According to LDA, Sr3CaPd4P4 (Pmm2) has a near-Fermi-level density of states (DOS, window half-width ≈ 0.4 eV) of 0.468 states/eV per atom. According to r²SCAN, the point defect Rb_Ba in Ba2ScPd4Sb3 (C222) (sublattice concentration 1/6) has a substitution energy of 1.9 eV. According to rev-vdW-DF2, the point defect Sb_Mo in TiMoS2Te2 (P-6m2) (sublattice concentration 1/4) has a near-Fermi-level density of states (DOS, window half-width ≈ 0.4 eV) of 0.595 states/eV per atom. According to HSE06, the (11-20) surface of GaSiO3 (P-31m) (4.7 Å film) (remark: doubtful: the cells may differ in a second way, such as a distortion that only some of them made, so their differences needn't come from the stated change) has an ionisation energy of 7.9 eV.